DFT results

1. AlB₂ (aluminum diboride) (space group P6/mmm), point defect Cu_Al, 1/18 substitution: HSE06 DOS near EF (about ±0.4 eV) 0.085 states/eV per atom
2. HfZrAsP (space group P-3m1), point defect Ta_Hf, 1/8 substitution: r²SCAN DOS near EF (about ±0.4 eV) 0.267 states/eV per atom
3. Fe₂ZnAl (space group P4/mmm): r²SCAN+rVV10 DOS near EF (about ±0.4 eV) 0.545 states/eV per atom, spin polarization near the Fermi level -38.01 %, maximum site-projected spin moment 2.611 μB
4. Sc₈InS₄ (space group I4/m), neutral point defect Scᵢ, 26 atoms per supercell: HSE06 DOS near EF (about ±0.4 eV) 0.502 states/eV per atom